Simulation summary

compound, symmetry, system, theory, result
HfZrTiSiO8, I-4, -, MACE-MPA-0 (machine-learned potential), mean atomic volume 11 Å³/atom
GaAl3P3Bi, R3m, -, DFT-HSE06, stiffness matrix element C44 39.21 GPa; Hill-averaged Poisson ratio 0.256; aggregate compressional wave velocity VP 5.699 km s⁻¹; shear sound speed (polycrystalline) 3.263 km s⁻¹; θD from elastic constants 379.9 K
potassium tetrahydridoborate (KBH4), P42/nmc, "(100) slab, 7.0-Å-thick slab", LAK, calculated band gap Eg 5.8 eV
NbRhAs2, Pnma, -, DFT-PBEsol, bulk modulus B 180 GPa